DFT results

At the DFT-LDA level, a rutile cell of 8 TiO2 formula units in which germanium replaces 1 of the titanium atoms (pseudomorphic (110) layer on IrO2, SG Cm, ideal rutile axes a ≤ b, monodomain, 0 K, const. strain) (remark: the same calculation in r2SCAN+rVV10 missed its lab check; for one orientation of the dopants; seems to include a switch that may be irreversible; the cell is polar, so this may be a frozen ferroelectric's response; r2SCAN+rVV10 missed a lab check of how strain shifts anatase's soft mode; undoped rutile TiO2 comes out much too soft) shows a P_ind normal to the film (E = 1 MV/cm, softer sense) of 21.52 μC/cm² and an energy-storage density W at 1 MV/cm normal to the film in the softer sense of 4.78 J/cm³.
According to GGA-PBEsol, Ba-doped SrTiO3 perovskite (3 Ba replacing Sr per 4 f.u.) (lowest arrangement found, (001) film at -2% biaxial strain, space group P4mm, pseudocubic axes a ≤ b, single domain at 0 K and fixed strain) (remark: the same calculation in r2SCAN+rVV10 missed its lab check; for one orientation of the dopants; the cell is polar, so this may be a frozen ferroelectric's response; r2SCAN+rVV10 missed a lab check of how strain shifts anatase's soft mode; omits the quantum motion that keeps real SrTiO3 non-polar) has a P_ind normal to the film (E = 1 MV/cm, softer sense) of 2.39 μC/cm² and an energy-storage density W at 1 MV/cm normal to the film in the softer sense of 1.21 J/cm³.
According to r²SCAN+rVV10 with PBEsol's Born charges and ε∞, (Al + F)-doped rutile TiO2 (8-f.u. cell, 1 Ti replaced with Al, 1 O replaced with F) (single-domain (101) thin film coherent with IrO2, at 0 K and constant strain, energetically preferred among sampled configurations, P1 structure, axes of the rutile parent cell) (remark: this method missed its lab check; for one orientation of the dopants; r2SCAN+rVV10 missed a lab check of how strain shifts anatase's soft mode; undoped rutile TiO2 comes out much too soft) has a P_ind normal to the film (E = 1 MV/cm, softer sense) of 8.29 μC/cm² and an energy-storage density W at 1 MV/cm normal to the film in the softer sense of 4.09 J/cm³.
According to r²SCAN+rVV10 with PBEsol's Born charges and ε∞, TiO2 in the rutile structure ((101) film strained 50% of the way to the lattice of WO2, space group P1, the ideal rutile cell's axes, single domain at 0 K and fixed strain) (remark: this method missed its lab check; the field probably drives it into or near another form; its symmetry isn't settled; r2SCAN+rVV10 missed a lab check of how strain shifts anatase's soft mode; undoped rutile TiO2 comes out much too soft) has a P_ind normal to the film (E = 1 MV/cm, softer sense) of 31.50 μC/cm² and an energy-storage density W at 1 MV/cm normal to the film in the softer sense of 20.06 J/cm³.